DFT results

| formula | space group | system | theory | remark | computed VBM–CBM gap [eV] | expt. |
|---|---|---|---|---|---|---|
| trigonal VMoW2Te8 | P3m1, #156 | - | hybrid DFT (HSE06) | - | 0.5 | - |
| Fe3As2O8 | P-1 | -1% biaxial strain in the (001) plane | r²SCAN+rVV10 | - | 0.5 | - |
| HfZrS3Te | P3m1 | - | r²SCAN+SOC | - | 0.0 | - |
| rhombohedral CGa4Cl6O | R3m, #160 | at 1 gigapascals | optB88-vdW | - | 2.5 | - |
| trigonal W2ReS2Se4 | P3m1, #156 | at the lattice parameters of ReTi2S2Se4 | rev-vdW-DF2 | - | 0.0 | - |
| Ta2MnPd9 | I4/mmm | +1.2% uniaxial strain along [100] | DFT (r2SCAN) | not the ground state | 0.0 | - |
| hexagonal InNaSbH | P6_3mc, #186 | - | DFT (r2SCAN) | - | 1.3 | - |
| cubic CuLaO3 | Pm-3m, #221 | at 8 gigapascals | PBEsol+DMFT | - | 0.0 | - |
| tetragonal Zn3AuPdNi | I4/mmm, #139 | (110) biaxial strain, ε = -0.75% | HSEsol | - | 0.0 | - |
| orthorhombic ordered Mg0.5Zn0.5LaGe | Immm, #71 | at the lattice parameters of MgZnLa2Sn2 | hybrid DFT (HSE06) | - | 0.0 | - |
| tetragonal LuLiO2 | I4_1/amd, #141 | (110) biaxial strain, ε = -0.75% | r²SCANh | - | 5.6 | - |
| Hf2Mn | C2/m | on the lattice of Hf2Mo | HSE12s | - | 0.0 | - |
| trigonal ZrMo2Se5Te | P3m1, #156 | - | hybrid DFT (HSE06) | - | 0.0 | - |
| monoclinic C4H7BrINTe2 | Cc, #9 | uniaxially strained by +1% along [001] | PBE0-1/3 | - | 4.0 | - |
| monoclinic ordered HgS0.75Te0.125Se0.125 | Pm, #6 | at the lattice parameters of Cd8S6TeSe | DFT (PBEsol) | - | 0.0 | - |
| trigonal AlY2La3O9 | P3m1, #156 | at the lattice parameters of La3Y2ScO9 | hybrid DFT (HSE06) | - | 3.8 | - |
| akimotoite (MgSiO3) | - | uniaxially strained by -4.5% along [1-100] | DD-RSH-CAM | - | 10.4 | unstrained MgSiO3 (enstatite, Pbca): band gap 8.8 eV (300 K, normal-incidence specular reflectance) |
| Rb2PdSSe | Imm2 | - | hybrid DFT (HSE06) | - | 2.1 | - |
| rhombohedral ZnSnPb5S7 | R3m, #160 | - | OFR2 | - | 0.4 | - |
| rhombohedral AlIn6P5Sb2 | R3m, #160 | (0001) biaxial strain, ε = +2.4% | MS-B86bl | - | 0.0 | - |
| tetragonal ordered Ta4CoAl0.5Ga0.5 | P422, #89 | (001) biaxial strain, ε = -2% | HISS | - | 0.0 | - |
| orthorhombic SnNi5 | Cmmm, #65 | - | DFT (r2SCAN) | - | 0.0 | - |
| triclinic V2BiGaO8 | P-1, #2 | at the lattice parameters of InGaV2O8 | M05-2X | - | 5.2 | - |
| tetragonal ordered Ba0.75Ca0.25Te | P4/mmm, #123 | - | HSEsol | - | 2.1 | - |
| monoclinic Sn3AgCo3 | Cm, #8 | - | DFT (PBEsol) | - | 0.0 | - |
| trigonal AlInPbF6 | P312, #149 | - | DD-r²SCANH | - | 5.5 | - |
| orthorhombic CSe2 | Cmce, #64 | at 0.5 gigapascals | GW (G₀W₀@PBE) | - | 4.1 | - |
| orthorhombic PtMo | Pmma, #51 | biaxially strained by +3% in the (001) plane, cell otherwise fixed | mBEEF | - | 0.0 | - |
| Ga4Al2As3Sb3 | P3m1 | - | B3LYP | - | 0.7 | - |
| TiNi4Pt5 | P4/mmm | - | WC | - | 0.0 | - |
| monoclinic V2CrS6 | C2/m, #12 | - | MS-PBEl | - | 0.0 | - |
| Cs2LiAgBr2Cl2 | Pmm2 | - | CAM-B3LYP | - | 6.8 | - |